First-principles data

LAK ΔSCF on r2SCAN geometries gives an O atom (neighbours Ga at 1.85 Å (which has 4 O), In at 2.06 Å (4 O), In at 2.10 Å (4 O); 2.82 Å from the defect) at an O vacancy holding one H (charge -1; as H on metal; the missing O was bonded to 1 In and 2 Zn; nearest metals In at 1.7 Å, Zn at 1.8 Å, Zn at 1.9 Å, Zn at 2.5 Å and Zn at 3.2 Å) in underdense amorphous InGaZnO4 of density 5.24 g/cm³ (remark: not checked against measurements; a learned potential made the glass; metals trap two of the electrons, and in HSE06 such forms are almost never as stable as charge +1; without the cell's charged background, about 0.2 eV higher per unit of positive charge) an O 1s core-level shift (CLS) from the mean O binding energy in the pristine film of 0.27 eV.